Relaxed structures from a DFT study of N on Si's site at the Si core of the 90° Shockley partial in SiC (F-43m)

They can include metastable forms and reference structures, such as a clean host or a free molecule. Learned potentials proposed many of the starting structures, and made any amorphous part.

The defect in the dipole's cell (C288NSi287, charge +2, net moment 1 μB), relaxed in r2SCAN:
576
Lattice="15.0888 -15.1411 0.0158 16.9147 15.1411 -0.0209 0 0 12.3218" pbc="T T T"
Si 17.458 -12.281 0.013
C 12.055 -10.413 0.01
Si 13.835 -9.775 0.01
C 8.442 -7.883 0.016
C 13.821 -7.876 0.006
Si 15.606 -7.252 0.006
C 15.642 -5.359 0.004
C 20.927 -5.383 0.007
Si 22.701 -4.789 0.023
Si 6.599 -4.7 0.01
Si 17.431 -4.733 0.003
C 22.753 -2.905 0.024
C 27.847 -2.919 0.008
C 6.529 -2.8 0.005
C 12.188 -2.816 0.004
Si 2.877 -2.198 0.012
Si 14.033 -2.196 0.001
C 2.628 -0.309 0.034
C 14.295 -0.311 0.002
Si 0.814 0.324 0.004
Si 6.079 0.373 0.032
C 11.063 2.127 0.032
C 16.277 2.213 -0.002
C 27.27 2.157 0.006
Si 18.083 2.844 -0.005
Si 29.045 2.83 -0.006
Si 12.823 2.853 0.008
C 12.842 4.724 0.009
C 18.152 4.734 0.001
C 23.549 4.681 0.029
Si 25.351 5.327 0.005
Si 14.623 5.363 0.004
Si 19.952 5.354 0.005
C 9.344 7.23 0
C 14.628 7.241 0.007
C 19.967 7.253 0.003
Si 11.106 7.848 0.021
Si 16.398 7.883 0.001
Si 21.756 7.885 0.007
C 11.083 9.709 0.048
C 16.362 9.77 -0.003
C 21.733 9.79 -0.004
Si 12.829 10.353 0.006
Si 18.127 10.406 -0.007
C 18.034 12.297 -0.014
Si 14.473 12.907 -0.017
Si 23.545 2.753 0.065
Si 24.524 -2.326 0.171
N 10.915 0.549 0.17
C 25.056 -0.502 0.607
Si 8.853 0.513 1.141
C 26.592 -0.495 1.317
C 9.401 -2.736 1.437
C 11.645 -0.159 1.399
C 8.482 2.286 1.444
C 13.056 -12.934 1.547
C 14.739 -10.402 1.55
C 20.033 -10.367 1.532
Si 16.504 -9.768 1.548
C 11.13 -7.884 1.547
C 16.49 -7.881 1.546
C 21.778 -7.886 1.539
Si 12.927 -7.25 1.548
Si 18.26 -7.248 1.545
C 18.29 -5.367 1.544
C 7.549 -5.298 1.545
C 12.963 -5.342 1.546
Si 20.067 -4.754 1.546
Si 9.364 -4.672 1.504
Si 14.771 -4.727 1.545
C 20.147 -2.87 1.54
C 14.874 -2.833 1.546
Si 16.695 -2.204 1.538
Si 11.295 -2.113 1.477
C 22.167 -0.384 1.489
C 16.927 -0.317 1.525
Si 18.759 0.312 1.499
Si 30.177 0.313 1.512
Si 13.474 0.361 1.514
C 3.267 2.23 1.535
C 13.655 2.229 1.546
C 18.958 2.199 1.529
Si 20.796 2.803 1.534
Si 4.982 2.909 1.519
Si 10.225 2.924 1.538
Si 15.435 2.858 1.54
C 15.494 4.738 1.543
C 20.846 4.708 1.543
C 26.244 4.666 1.539
C 10.231 4.764 1.527
Si 6.695 5.403 1.507
Si 11.994 5.376 1.547
Si 17.278 5.371 1.541
C 17.29 7.259 1.541
C 22.667 7.251 1.549
Si 13.749 7.871 1.548
Si 19.072 7.891 1.54
C 13.715 9.746 1.549
C 19.043 9.788 1.536
Si 15.464 10.394 1.537
Si 20.822 10.428 1.535
C 15.374 12.28 1.525
Si 17.112 12.93 1.524
C 16.897 14.822 1.52
Si 14.815 -12.293 1.551
Si 11.131 -9.805 1.552
Si 23.548 -7.297 1.55
Si 7.544 -7.237 1.558
C 23.544 -5.452 1.559
Si 25.293 -4.84 1.626
C 3.831 -2.812 1.556
Si 21.924 -2.275 1.554
Si 26.966 -2.331 1.555
Si 5.612 -2.15 1.567
C 5.357 -0.259 1.612
Si 3.485 0.347 1.563
Si 26.27 2.725 1.552
Si 22.655 5.325 1.568
C 11.989 7.234 1.557
C 25.264 -2.998 1.716
C 24.383 2.105 1.657
Si 23.919 0.23 1.869
C 9.123 -0.269 2.846
Si 8.597 -2.117 3.009
C 29.283 -0.336 3.012
Si 21.338 0.266 3.02
Si 27.403 0.264 2.964
Si 7.587 2.942 3.012
C 7.589 4.788 3.034
C 15.72 -12.924 3.09
Si 17.465 -12.282 3.093
C 12.051 -10.42 3.089
C 17.397 -10.4 3.088
Si 13.833 -9.778 3.088
Si 19.148 -9.756 3.081
C 8.442 -7.883 3.095
C 13.821 -7.879 3.087
C 19.132 -7.887 3.084
Si 15.606 -7.252 3.086
Si 20.896 -7.274 3.081
Si 10.236 -7.233 3.082
C 15.642 -5.36 3.085
C 20.904 -5.419 3.086
C 10.254 -5.296 3.066
Si 22.671 -4.849 3.093
Si 12.07 -4.683 3.069
Si 17.43 -4.734 3.084
Si 6.653 -4.646 3.092
C 22.675 -3.024 3.09
C 27.851 -2.905 3.103
C 17.529 -2.846 3.081
C 6.654 -2.667 3.088
C 12.141 -2.748 3.062
Si 2.872 -2.199 3.09
Si 14.012 -2.185 3.078
Si 19.324 -2.224 3.078
C 2.643 -0.306 3.092
C 14.238 -0.302 3.08
C 19.538 -0.336 3.058
Si 0.828 0.326 3.073
Si 16.086 0.33 3.071
Si 10.87 0.391 3.062
C 16.279 2.214 3.078
C 21.656 2.154 3.097
C 27.245 2.163 3.065
C 5.836 2.347 3.065
C 11.027 2.255 3.078
Si 18.088 2.843 3.074
Si 29.034 2.82 3.061
Si 12.805 2.87 3.082
C 12.851 4.74 3.087
C 18.157 4.735 3.079
C 23.546 4.68 3.129
Si 25.352 5.325 3.086
Si 9.349 5.391 3.071
Si 14.625 5.37 3.084
Si 19.958 5.357 3.083
C 9.344 7.239 3.078
C 14.631 7.246 3.087
C 19.977 7.264 3.08
Si 11.111 7.845 3.102
Si 16.399 7.885 3.082
Si 21.772 7.902 3.085
C 11.093 9.695 3.129
C 16.363 9.772 3.077
C 21.765 9.83 3.075
Si 12.829 10.358 3.095
Si 18.127 10.407 3.074
C 18.032 12.298 3.065
Si 14.467 12.917 3.057
Si 6.017 0.499 3.208
Si 23.534 2.755 3.186
Si 24.357 -2.35 3.268
C 23.842 -0.516 3.733
Si 8.126 0.521 4.22
C 22.3 -0.506 4.405
C 26.735 -0.382 4.548
C 8.448 2.318 4.546
C 13.042 -12.936 4.623
Si 14.809 -12.296 4.629
C 14.735 -10.404 4.63
C 20.035 -10.364 4.629
Si 11.149 -9.78 4.629
Si 16.502 -9.77 4.628
C 11.138 -7.868 4.622
C 16.487 -7.883 4.627
C 21.783 -7.887 4.619
Si 18.258 -7.252 4.624
Si 23.551 -7.288 4.637
Si 7.543 -7.238 4.636
Si 12.929 -7.236 4.621
C 18.285 -5.374 4.625
C 23.548 -5.436 4.644
C 7.551 -5.301 4.631
C 12.959 -5.326 4.613
Si 20.06 -4.768 4.624
Si 9.362 -4.67 4.619
Si 14.769 -4.722 4.621
C 20.132 -2.894 4.622
C 3.817 -2.828 4.623
C 14.867 -2.829 4.618
C 9.402 -2.729 4.61
Si 21.906 -2.333 4.613
Si 26.961 -2.273 4.633
Si 5.585 -2.153 4.628
Si 11.286 -2.152 4.639
Si 16.688 -2.203 4.618
C 16.908 -0.315 4.614
Si 18.73 0.316 4.6
Si 30.155 0.311 4.571
Si 13.442 0.353 4.637
C 3.264 2.231 4.622
C 13.634 2.226 4.624
C 18.942 2.204 4.617
Si 20.775 2.818 4.621
Si 26.34 2.805 4.638
Si 4.982 2.915 4.617
Si 10.195 2.92 4.601
Si 15.429 2.855 4.619
C 15.493 4.737 4.623
C 20.838 4.719 4.627
C 26.28 4.712 4.622
C 10.219 4.77 4.613
Si 22.647 5.338 4.649
Si 6.702 5.398 4.591
Si 11.988 5.379 4.628
Si 17.278 5.368 4.62
C 11.99 7.236 4.64
C 17.291 7.257 4.621
C 22.665 7.258 4.63
Si 13.751 7.871 4.628
Si 19.072 7.887 4.62
C 13.719 9.742 4.629
C 19.041 9.782 4.614
Si 15.465 10.398 4.616
Si 20.818 10.42 4.614
C 15.374 12.287 4.603
Si 17.114 12.933 4.603
C 16.897 14.826 4.585
Si 25.303 -4.828 4.684
C 25.279 -2.978 4.74
C 5.199 -0.283 4.688
C 11.569 -0.264 4.663
Si 3.429 0.342 4.651
C 24.558 2.14 4.742
Si 24.988 0.256 4.954
C 7.895 -0.284 5.965
Si 21.508 0.258 6.048
C 10.267 -5.323 6.149
Si 8.334 -2.157 6.095
C 19.617 -0.339 6.102
C 29.366 -0.339 6.127
Si 27.569 0.263 6.082
C 21.686 2.155 6.138
C 5.881 2.261 6.146
Si 7.589 2.94 6.098
C 7.585 4.786 6.129
C 18.037 12.3 6.146
Si 14.473 12.908 6.144
C 15.714 -12.924 6.17
Si 17.46 -12.28 6.173
C 12.055 -10.411 6.171
C 17.398 -10.395 6.168
Si 13.834 -9.77 6.171
Si 19.148 -9.74 6.163
C 8.442 -7.881 6.177
C 13.818 -7.867 6.167
C 19.139 -7.869 6.164
Si 20.909 -7.256 6.162
Si 10.239 -7.242 6.164
Si 15.605 -7.247 6.167
C 15.637 -5.354 6.166
C 20.929 -5.385 6.167
Si 22.703 -4.792 6.185
Si 6.603 -4.699 6.171
Si 12.081 -4.706 6.162
Si 17.428 -4.731 6.164
C 22.754 -2.907 6.185
C 27.848 -2.917 6.169
C 6.537 -2.797 6.165
C 12.176 -2.805 6.162
C 17.527 -2.841 6.161
Si 2.879 -2.197 6.172
Si 14.021 -2.194 6.164
Si 19.331 -2.222 6.153
C 2.63 -0.307 6.192
C 14.264 -0.307 6.166
Si 0.814 0.325 6.165
Si 16.081 0.328 6.154
Si 6.058 0.381 6.185
C 16.271 2.213 6.161
C 27.27 2.158 6.167
C 11.055 2.34 6.159
Si 18.08 2.845 6.156
Si 23.544 2.753 6.226
Si 29.045 2.831 6.155
Si 12.828 2.906 6.163
C 18.152 4.734 6.163
C 23.548 4.681 6.19
C 12.862 4.763 6.168
Si 25.351 5.328 6.165
Si 9.346 5.392 6.152
Si 14.632 5.382 6.165
Si 19.951 5.355 6.166
C 9.344 7.239 6.161
C 14.636 7.255 6.168
C 19.968 7.254 6.164
Si 11.107 7.854 6.183
Si 16.403 7.89 6.162
Si 21.757 7.886 6.168
C 11.084 9.713 6.209
C 16.366 9.776 6.157
C 21.735 9.792 6.157
Si 12.83 10.356 6.167
Si 18.13 10.409 6.154
Si 24.524 -2.327 6.332
Si 10.955 0.515 6.256
C 25.057 -0.503 6.768
Si 8.757 0.514 7.396
C 26.592 -0.495 7.478
C 9.403 -2.737 7.615
C 22.167 -0.385 7.648
C 8.445 2.314 7.633
C 13.057 -12.933 7.708
Si 14.816 -12.291 7.712
C 14.739 -10.4 7.709
C 20.035 -10.366 7.693
Si 11.131 -9.803 7.713
Si 16.505 -9.767 7.708
C 11.128 -7.881 7.708
C 16.49 -7.88 7.705
C 21.779 -7.886 7.7
Si 23.551 -7.3 7.717
Si 7.543 -7.238 7.72
Si 12.924 -7.243 7.712
Si 18.261 -7.249 7.704
C 23.546 -5.454 7.724
C 18.29 -5.368 7.703
C 7.549 -5.299 7.708
C 12.955 -5.329 7.715
Si 20.067 -4.755 7.706
Si 9.362 -4.673 7.671
Si 14.766 -4.722 7.709
C 20.146 -2.871 7.699
C 3.833 -2.812 7.716
C 14.862 -2.826 7.713
Si 21.924 -2.276 7.714
Si 26.967 -2.331 7.717
Si 5.615 -2.15 7.728
Si 11.307 -2.156 7.694
Si 16.687 -2.203 7.702
C 16.912 -0.316 7.69
Si 3.482 0.348 7.724
Si 18.752 0.312 7.661
Si 30.177 0.313 7.673
Si 13.479 0.35 7.718
C 3.266 2.231 7.695
C 13.636 2.227 7.705
C 18.954 2.199 7.69
Si 26.27 2.725 7.713
Si 20.794 2.803 7.695
Si 4.981 2.911 7.681
Si 10.2 2.95 7.701
Si 15.426 2.857 7.703
C 15.492 4.738 7.704
C 20.845 4.708 7.704
C 26.244 4.667 7.7
C 10.22 4.787 7.705
Si 22.654 5.325 7.729
Si 6.698 5.404 7.67
Si 11.991 5.383 7.71
Si 17.277 5.371 7.702
C 11.99 7.24 7.72
C 17.291 7.26 7.703
C 22.667 7.251 7.71
Si 13.75 7.875 7.71
Si 19.073 7.891 7.702
C 13.716 9.748 7.71
C 19.044 9.788 7.697
Si 15.465 10.396 7.698
Si 20.822 10.429 7.696
C 15.375 12.281 7.685
Si 17.113 12.931 7.685
C 16.898 14.823 7.681
Si 25.294 -4.841 7.789
C 5.358 -0.258 7.772
C 11.688 -0.284 7.772
C 24.383 2.105 7.817
C 25.265 -2.999 7.877
Si 23.918 0.229 8.029
C 9.095 -0.289 9.08
Si 27.403 0.264 9.125
C 12.051 -10.42 9.249
C 17.397 -10.4 9.249
Si 13.833 -9.778 9.248
Si 19.148 -9.757 9.243
C 13.821 -7.879 9.247
C 19.132 -7.888 9.244
Si 15.606 -7.253 9.246
Si 20.895 -7.274 9.242
Si 10.235 -7.235 9.245
C 15.642 -5.361 9.244
C 20.904 -5.419 9.246
C 10.253 -5.3 9.234
Si 17.43 -4.734 9.243
C 17.529 -2.846 9.24
Si 19.324 -2.225 9.237
Si 8.588 -2.127 9.191
C 19.539 -0.337 9.215
C 29.283 -0.337 9.172
Si 0.829 0.326 9.234
Si 16.086 0.331 9.248
Si 21.338 0.266 9.178
C 11.013 2.24 9.233
C 16.276 2.214 9.24
C 27.246 2.163 9.226
C 5.825 2.349 9.232
Si 18.086 2.842 9.234
Si 29.034 2.819 9.222
Si 12.792 2.863 9.245
Si 7.571 2.956 9.185
C 12.845 4.734 9.248
C 18.156 4.735 9.24
C 7.582 4.798 9.207
Si 25.352 5.324 9.248
Si 9.348 5.381 9.249
Si 14.621 5.367 9.245
Si 19.957 5.357 9.244
C 14.629 7.244 9.247
C 19.976 7.263 9.242
Si 16.398 7.884 9.243
Si 21.771 7.9 9.246
C 16.362 9.77 9.238
C 21.763 9.828 9.237
Si 18.126 10.406 9.235
C 18.032 12.297 9.226
Si 14.467 12.916 9.218
C 15.72 -12.924 9.251
Si 17.466 -12.283 9.256
C 8.442 -7.884 9.257
Si 22.671 -4.849 9.255
Si 12.068 -4.686 9.261
Si 6.65 -4.649 9.255
C 22.675 -3.024 9.251
C 27.851 -2.906 9.264
C 12.136 -2.752 9.283
C 6.649 -2.672 9.253
Si 2.871 -2.199 9.25
Si 14.007 -2.185 9.258
C 2.644 -0.306 9.254
C 14.236 -0.301 9.282
Si 10.832 0.378 9.324
C 21.656 2.154 9.257
Si 23.534 2.754 9.347
C 23.545 4.68 9.29
C 9.345 7.234 9.254
Si 11.11 7.842 9.267
C 11.093 9.693 9.293
Si 12.829 10.356 9.257
Si 24.357 -2.351 9.429
Si 6.01 0.503 9.373
C 23.842 -0.516 9.893
Si 8.107 0.511 10.415
C 22.301 -0.505 10.565
C 26.735 -0.383 10.709
Si 30.155 0.31 10.732
C 8.432 2.311 10.708
C 16.897 14.824 10.746
C 13.041 -12.938 10.784
Si 14.809 -12.298 10.789
C 14.735 -10.406 10.79
C 20.032 -10.364 10.794
Si 11.149 -9.783 10.79
Si 16.502 -9.771 10.789
C 11.139 -7.872 10.784
C 16.487 -7.884 10.787
C 21.78 -7.883 10.784
Si 18.257 -7.253 10.784
Si 23.549 -7.288 10.802
Si 7.542 -7.239 10.798
Si 12.932 -7.245 10.785
C 18.285 -5.375 10.784
C 23.546 -5.436 10.807
C 7.548 -5.304 10.794
C 12.966 -5.341 10.784
Si 20.06 -4.768 10.784
Si 25.303 -4.829 10.846
Si 9.36 -4.677 10.785
Si 14.773 -4.727 10.784
C 20.133 -2.894 10.781
C 3.813 -2.83 10.785
C 14.877 -2.835 10.783
C 9.392 -2.743 10.787
Si 21.906 -2.332 10.772
Si 26.961 -2.274 10.794
Si 5.578 -2.154 10.79
Si 16.695 -2.205 10.78
C 16.923 -0.318 10.777
Si 3.433 0.338 10.815
Si 18.738 0.315 10.76
Si 13.418 0.362 10.845
C 3.262 2.229 10.787
C 13.637 2.225 10.786
C 18.945 2.204 10.777
Si 10.192 2.846 10.783
Si 20.776 2.818 10.782
Si 26.34 2.805 10.798
Si 4.979 2.913 10.785
Si 15.428 2.853 10.781
C 10.226 4.719 10.798
C 15.49 4.734 10.784
C 20.838 4.718 10.788
C 26.28 4.71 10.783
Si 22.647 5.337 10.81
Si 6.697 5.403 10.758
Si 11.984 5.358 10.792
Si 17.276 5.367 10.782
C 11.986 7.222 10.803
C 17.288 7.255 10.782
C 22.664 7.257 10.791
Si 13.747 7.863 10.789
Si 19.07 7.885 10.782
C 13.717 9.736 10.79
C 19.038 9.78 10.775
Si 15.463 10.395 10.777
Si 20.815 10.419 10.775
C 15.373 12.285 10.764
Si 17.112 12.931 10.764
C 25.279 -2.978 10.902
Si 11.254 -2.124 10.866
C 5.199 -0.283 10.858
C 24.558 2.14 10.902
C 11.501 -0.174 11.037
Si 24.988 0.256 11.115
C 7.922 -0.284 12.124
Si 21.511 0.258 12.209
Si 27.569 0.262 12.243
C 15.713 -12.925 12.332
C 17.396 -10.396 12.33
Si 19.145 -9.74 12.325
C 19.137 -7.869 12.325
Si 20.906 -7.254 12.324
Si 10.24 -7.246 12.325
C 10.27 -5.329 12.311
Si 12.085 -4.715 12.324
C 17.533 -2.843 12.321
Si 8.32 -2.161 12.254
Si 19.335 -2.222 12.313
C 19.625 -0.339 12.262
C 29.365 -0.34 12.288
Si 16.096 0.327 12.312
C 21.688 2.156 12.299
C 5.886 2.258 12.312
Si 7.591 2.939 12.255
C 7.583 4.785 12.292
Si 9.347 5.379 12.312
